Calculated properties

Formula & Case & Functional & Remark & Result \\
\hline
unbroken C-O bond near the SiO2-on-4H-SiC(1-100) interface & 0.4 Å into the amorphous SiO2 from interface 1, total charge 0, reaction: C-O + H2 → C-H + H-O & RPBE & one path at one site in one model; may include a change elsewhere in the stack; not checked against measurements & energy of the initial state relative to the neutral site alone and H2 in the gas 0.71 eV; energy of the transition state relative to the neutral site alone and H2 in the gas 3.01 eV; energy of the final state relative to the neutral site alone and H2 in the gas -0.85 eV \\
regular Si-O bond near the interface of nitrided SiO2 on Si0.75Ge0.25(110) strained to Si & 0.0 Å into the amorphous SiO2 from interface 1, total charge 0, reaction: among the atoms of Si-O + H2, a step that breaks H-H and forms Si-H and O-H & RPBE & one path at one site in one model; not checked against measurements & energy of the initial state relative to the neutral site alone and H2 in the gas 0.82 eV; energy of the final state relative to the neutral site alone and H2 in the gas 2.05 eV \\
regular Sn-O bond near the interface of amorphous SiO2 on rutile SnO2(101) & 0.8 Å into the rutile SnO2 from interface 1, total charge 0, reaction: Sn-O + H2 → Sn-H + H-O & r²SCAN & one path at one site in one model; the bonds that change differ from those named; not checked against measurements & energy of the initial state relative to the neutral site alone and H2 in the gas 1.91 eV; energy of the transition state relative to the neutral site alone and H2 in the gas 2.59 eV; energy of the final state relative to the neutral site alone and H2 in the gas 1.04 eV \\
ordinary Hf-O bond near the o-phase Hf0.5Zr0.5O2(100)/a-Al2O3 interface & 0.0 Å into the amorphous Al2O3 from interface 1, total charge 0, reaction: among the atoms of Hf-O + H2, a step that breaks Hf-O and H-H and forms Zr-H, Al-H and O-H & RPBE & one path at one site in one model; not checked against measurements & energy of the initial state relative to the neutral site alone and H2 in the gas 0.69 eV; energy of the final state relative to the neutral site alone and H2 in the gas 1.45 eV \\
V_O defect in the interface region of HfSiO4 on Si(001) & 0.4 Å into the amorphous HfSiO4 from interface 1, the upper (001) face of Si against HfSiO4, total charge 0, reaction: the O vacancy + H2 → 2 H on its cations & HISS & one path at one site in one model; not checked against measurements & energy of the initial state relative to the neutral site alone and H2 in the gas 0.47 eV; energy of the transition state relative to the neutral site alone and H2 in the gas 1.42 eV; energy of the final state relative to the neutral site alone and H2 in the gas 0.22 eV \\
vacant O site near the interface between SiO2 and relaxed Si0.25Ge0.75(001) & 1.4 Å into the amorphous SiO2 from interface 1, total charge 0, reaction: Si-Si + H2 → Si-H + H-Si & HISS & one path at one site in one model; the reactants have a lower arrangement; not checked against measurements & energy of the initial state relative to the neutral site alone and H2 in the gas 0.08 eV \\
O vacancy near the interface of a SiO2 layer on the polar faces of Al0.25Ga0.75N & 1.1 Å into the amorphous SiO2 from interface 2, the N face, (000-1), of Al0.25Ga0.75N against SiO2, total charge 0, reaction: Si-Si + H2 → Si-H + H-Si & r2SCAN+rVV10 & one path at one site in one model; not checked against measurements & energy of the initial state relative to the neutral site alone and H2 in the gas -0.11 eV; energy of the transition state relative to the neutral site alone and H2 in the gas 2.31 eV; energy of the final state relative to the neutral site alone and H2 in the gas 0.56 eV \\
near-interface oxygen vacancy in a-HfO2/a-SiO2, structural model 2 & 1.2 Å into the amorphous SiO2 from interface 1, total charge 0, reaction: Si-Si + H2 → Si-H + H-Si & r²SCAN & one path at one site in one model; an end point may not be fully relaxed; may include a change elsewhere in the stack; not checked against measurements & energy of the initial state relative to the neutral site alone and H2 in the gas -0.05 eV; energy of the transition state relative to the neutral site alone and H2 in the gas 2.38 eV \\
near-interface Si-O bond in HfO2/SiO2 on Si0.75Ge0.25(001) strained to the Si lattice & 1.7 Å into the amorphous SiO2 from interface 1, the upper (001) face of Si0.75Ge0.25 against SiO2, total charge 0, reaction: among the atoms of Si-O + H2, a step that breaks Hf-H and H-H and forms O-H and Si-H & RPBE & one path at one site in one model; not checked against measurements & energy of the initial state relative to the neutral site alone and H2 in the gas 0.00 eV; energy of the final state relative to the neutral site alone and H2 in the gas 2.01 eV \\
regular near-interface Ge–Ge bond in GeO2/Ge(001) model 2 & 0.0 Å into the Ge from interface 1, total charge 0, reaction: Ge-Ge + H2 → Ge-H + H-Ge & RPBE & one path at one site in one model; not checked against measurements & energy of the initial state relative to the neutral site alone and H2 in the gas 0.67 eV; energy of the transition state relative to the neutral site alone and H2 in the gas 2.65 eV; energy of the final state relative to the neutral site alone and H2 in the gas 1.22 eV \\
pristine Al-O bond near the interface of non-crystalline Al2O3 on β-Ga2O3(-201) & 1.1 Å into the amorphous Al2O3 from interface 2, total charge 0, reaction: Al-O + H2 → Al-H + H-O & r2SCAN+rVV10 & one path at one site in one model; not checked against measurements & energy of the initial state relative to the neutral site alone and H2 in the gas 0.23 eV; energy of the transition state relative to the neutral site alone and H2 in the gas 1.43 eV; energy of the final state relative to the neutral site alone and H2 in the gas 1.40 eV \\
oxygen vacancy (V_O) close to the interface between amorphous Hf0.5Zr0.5O2 and amorphous SiO2 & 1.9 Å into the amorphous SiO2 from interface 1, total charge 0, reaction: Si-Si + H2 → Si-H + H-Si & r2SCAN+rVV10 & one path at one site in one model; may include a change elsewhere in the stack; not checked against measurements & energy of the initial state relative to the neutral site alone and H2 in the gas -0.09 eV; energy of the transition state relative to the neutral site alone and H2 in the gas 2.61 eV; energy of the final state relative to the neutral site alone and H2 in the gas 0.56 eV \\
a regular Al-O bond near the interface of Al2O3 on In-terminated InAs(001) & 2.4 Å into the amorphous Al2O3 from interface 1, the upper cation-terminated (001) face of InAs against Al2O3, total charge 0, reaction: among the atoms of Al-O + H2, a step that breaks O-Al, O-Al, Al-O, Al-O, Al-O, Al-O and H-H and forms In-H, Al-O, Al-O, O-Al and O-H & HISS & one path at one site in one model; an end point may not be fully relaxed; not checked against measurements & energy of the initial state relative to the neutral site alone and H2 in the gas 0.50 eV; energy of the final state relative to the neutral site alone and H2 in the gas 0.65 eV \\
oxygen vacancy (V_O) close to the interface between amorphous HfO2 and amorphous In3GaZn2O8 & 2.0 Å into the amorphous In3GaZn2O8 from interface 2, total charge 0, reaction: the O vacancy + H2 → 2 H on its cations & r²SCAN & one path at one site in one model; only one step of a longer route, starting from an intermediate; not checked against measurements & energy of the initial state relative to the neutral site alone and H2 in the gas 0.79 eV; energy of the transition state relative to the neutral site alone and H2 in the gas 1.40 eV \\